Calculated properties

| crystal | case | theory | remark | binding energy of occupied level 2 (counted from the highest, with levels of like energy grouped) [eV] | binding energy of occupied level 3 (counted from the highest, with levels of like energy grouped) [eV] | binding energy of occupied level 4 (counted from the highest, with levels of like energy grouped) [eV] | binding energy of occupied level 5 (counted from the highest, with levels of like energy grouped) [eV] | binding energy of occupied level 6 (counted from the highest, with levels of like energy grouped) [eV] | binding energy of occupied level 7 (counted from the highest, with levels of like energy grouped) [eV] |
|---|---|---|---|---|---|---|---|---|---|
| gaseous Zn(O2CH)2 | name: bis(formato)zinc | G0W0@ωB97X-D3(BJ)//ωB97X-D3(BJ) | not checked against measurements | 12.0 | 12.4 | 13.6 | 15.6 | 16.3 | 16.7 |
| gaseous Mg(NMe2)(OH) | name: (dimethylamido)(hydroxo)magnesium | G0W0@ωB97X-D3(BJ)//ωB97X-D3(BJ) | not checked against measurements | 10.9 | 11.0 | 12.7 | 13.4 | 14.6 | 15.0 |
| gaseous Ga(iPr)3 | name: triisopropylgallium | G0W0@ωB97X-D3(BJ)//ωB97X-D3(BJ) | not checked against measurements | 11.9 | 12.0 | 13.5 | 13.9 | 14.6 | 15.0 |
| gaseous ZnMe(GeH3) | name: (germyl)(methyl)zinc | G0W0@ωB97X-D3(BJ)//ωB97X-D3(BJ) | not checked against measurements | 11.5 | 11.8 | 13.7 | 16.7 | 17.0 | 18.0 |